compound	case	method	remark	result
Al(Me-amd)(C2H5) adsorbed on Al-terminated θ-CuAl2(001)	Me-amd: N,N'-dimethylacetamidinate	r2SCAN+rVV10//rev-vdW-DF2	the same calculation in rev-vdW-DF2 missed its lab check	formation energy (against Al(s), CH4(g), NH3(g) and H2(g)) 3.96 eV
cyclo[CCCH(O)CHCH] adsorbed on Ru(10-11)	-	optB88-vdW//rev-vdW-DF2	the same calculation in rev-vdW-DF2 missed its lab check	formation energy (against H2O(g), CH4(g) and H2(g)) 5.45 eV
SiHN(CH₃)₂/W(110)	-	optB88-vdW//rev-vdW-DF2	the same calculation in rev-vdW-DF2 missed its lab check	formation energy (against CH4(g), NH3(g), SiH4(g) and H2(g)) -0.67 eV
interstitial H near the interface of amorphous HfO2 on amorphous InGaZnO4	1.0 Å into the amorphous InGaZnO4 from interface 2, bonded to 1 O at charge +1, bonded to 1 Hf + 1 In at charge -1, Fermi level at the VBM of amorphous InGaZnO4, against H2 molecules	HISS	one site in one model; includes a wider rearrangement of the stack; not checked against measurements	formation energy (charge -1) 4.80 eV
Mo(OH) adsorbed on Si-terminated tetragonal MoSi2(112)	-	r2SCAN+rVV10//rev-vdW-DF2	the same calculation in rev-vdW-DF2 missed its lab check	formation energy (against Mo(s), H2O(g) and H2(g)) -0.96 eV
CH2C(O)CHCCH adsorbed on Mo(110)	-	RPBE//rev-vdW-DF2	the same calculation in rev-vdW-DF2 missed its lab check	formation energy (against CH4(g), H2O(g) and H2(g)) 5.06 eV
SiH(CH3)2 adsorbed on Co(0001)	-	optB88-vdW//rev-vdW-DF2	the same calculation in rev-vdW-DF2 missed its lab check	formation energy (against CH4(g), SiH4(g) and H2(g)) -0.91 eV
adsorbed Al(CH₃CH(CH₂)CH₃)(CH₃) on γ-TiAl(110) with Al termination	-	rev-vdW-DF2	this method missed its lab check; some starts fell apart, so it may be short-lived	formation energy (against Al(s), CH4(g) and H2(g)) 2.13 eV
PH adsorbed at the Ru/Si-terminated (110) face of CsCl-type RuSi	-	RPBE//rev-vdW-DF2	the same calculation in rev-vdW-DF2 missed its lab check	formation energy (against PH3(g) and H2(g)) -0.37 eV
Cl interstitial in amorphous In-Ga-Zn-O (In:Ga:Zn = 3:1:1)	at a site where it rests at charge -1 as a chloride ion, with Cl bonded to In at 2.56 Å, Zn at 2.85 Å, In at 2.93 Å, Fermi level at the conduction band minimum, against ½Cl2	r2SCAN	a learned potential made the glass; not checked against measurements; one site in one model; includes a lasting rearrangement of the glass	formation energy (charge -1) -0.45 eV
O_i in amorphous In₂O₃	at a site where it rests at charge 0 as a peroxide ion, with O bonded to In at 2.20 Å, In at 2.49 Å, In at 2.58 Å, In at 2.65 Å, and O bonded to In at 2.21 Å, In at 2.27 Å, In at 2.31 Å, Fermi level at the conduction band minimum, against ½O2	HSE06	a learned potential made the glass; not checked against measurements, and a related check on crystals missed; a single hole may be bound too weakly; one site in one model	formation energy (charge -1) 1.33 eV
V_O near the SiO₂/Si₀.₇₅Ge₀.₂₅(110) interface, Si₀.₇₅Ge₀.₂₅ strained to Si	3.4 Å into the amorphous SiO2 from interface 2, at a site bonded to 2 Si, Fermi level at the VBM of Si0.75Ge0.25, against O2 molecules	r2SCAN	one site in one model; probably a metastable form; not checked against measurements	formation energy (charge +1) 6.91 eV
Hf(NH2)Br adsorbed on Hf/N-terminated HfN(100)	-	rev-vdW-DF2	this method missed its lab check; the program warned about an electronic state	formation energy (against Hf(s), HBr(g), NH3(g) and H2(g)) -3.43 eV
Ta(N(CH3)2)4 adsorbed on N-terminated ε-TaN(10-11)	-	optB88-vdW//rev-vdW-DF2	the same calculation in rev-vdW-DF2 missed its lab check	formation energy (against Ta(s), CH4(g), NH3(g) and H2(g)) 2.74 eV
CH3N(CH2)CHCHNCH3 adsorbed on Co/Si-terminated CoSi(100)	-	optB88-vdW//rev-vdW-DF2	the same calculation in rev-vdW-DF2 missed its lab check	formation energy (against CH4(g), NH3(g) and H2(g)) 4.33 eV
nitrogen vacancy near the Si₄O₅N₂/Si(001) interface	4.1 Å into the amorphous Si4O5N2 from interface 1, at a site bonded to 3 Si, Fermi level at the VBM of Si, against N2 molecules	HISS	one site in one model; not checked against measurements	formation energy (charge 0) 5.19 eV